Calculated properties

At the r2SCAN+rVV10 level, CaSe4Br6 (space group No. 2) shows an effective mass of holes at 7° to the b-axis of 1.1 m₀, an effective mass of holes at 11° to the bc-plane normal of 2.0 m₀ and a mh* (14° from c) of 3.2 m₀.
According to r2SCAN+rVV10, NaLi2PuBr8 (space group No. 2) has an effective mass of holes at 11° to the b-axis of 2.5 m₀, a m* of holes at 6° from the normal to (001) of 7.6 m₀ and an effective mass of holes at 11° to the bc-plane normal of 23 m₀.
According to DFT-r2SCAN, Ca5SeS4 (space group No. 12) has a hole effective mass along the b axis of 0.52 m₀, a hole effective mass mh* at 20° from [100] of 0.98 m₀ and a m* of holes at 20° from the normal to (001) of 1.3 m₀.
According to r2SCAN+U, MnInTeO6 (space group No. 7) has a hole effective mass mh* at 10° from [100] of 1.8 m₀, a hole effective mass along the b axis of 2.1 m₀ and a m* of holes at 10° from the normal to (001) of 5.8 m₀.
At the r2SCAN+rVV10 level, Rb3LiPu2S6 (space group No. 12) shows a hole effective mass along the b axis of 0.86 m₀, an effective mass of holes at 13° to the bc-plane normal of 4.9 m₀ and a mh* (13° from c) of 7.7 m₀.
At the r2SCAN+U level, CdCr2SnO6 (space group R3) shows a basal-plane hole effective mass of 8.7 m₀ and an effective hole mass along the crystallographic c axis of 20 m₀.
According to r2SCAN+rVV10, C6H6N6O3 (space group No. 11) has an a-axis hole effective mass of 2.1 m₀ and a hole effective mass along the b axis of 2.5 m₀.
At the r2SCAN+rVV10 level, RbKNbCl6 (space group P-31c) shows a basal-plane hole effective mass of 11 m₀ and an effective hole mass along the crystallographic c axis of 7.3 m₀.
At the DFT-r2SCAN level, zinc monosulfide (space group No. 156) shows a basal-plane hole effective mass of 1.1 m₀ and an effective hole mass along the crystallographic c axis of 2.6 m₀. Measurements on ZnS (wurtzite, P63mc) find a hole mass of 1.4 m_e (along c, A valence band). Measurements on ZnS (α, P63mc) find a hole mass of 0.5 m_e (in the basal plane).
At the DFT-r2SCAN level, CaMgSnO4 (space group Imma) shows an a-axis hole effective mass of 1.5 m₀, an effective hole mass along the crystallographic c axis of 3.5 m₀ and a hole effective mass along the b axis of 6.3 m₀.
At the r2SCAN+rVV10 level, Ga4Sb3As (space group No. 121) shows a basal-plane hole effective mass of 0.31 m₀ and an effective hole mass along the crystallographic c axis of 0.31 m₀.
At the r2SCAN+rVV10 level, NaY(IO3)4 (space group No. 9) shows an effective hole mass along the crystallographic c axis of 7.2 m₀ and a hole effective mass along the b axis of 24 m₀.
According to r2SCAN+rVV10, Ba2HgTe2F2 (space group P-4m2) has a basal-plane hole effective mass of 0.58 m₀ and an effective hole mass along the crystallographic c axis of 36 m₀.
At the DFT-r2SCAN level, CaY2SnO6 (space group No. 146) shows a basal-plane hole effective mass of 5.2 m₀ and an effective hole mass along the crystallographic c axis of 5.2 m₀.
At the DFT-r2SCAN level, LiSeH (space group Ama2) shows an a-axis hole effective mass of 0.46 m₀, an effective hole mass along the crystallographic c axis of 1.7 m₀ and a hole effective mass along the b axis of 1.8 m₀.
According to r2SCAN+rVV10, C15H13ClN2O2S (space group No. 2) has an a-axis hole effective mass of 1.9 m₀ and a mh* (5° from c) of 14 m₀.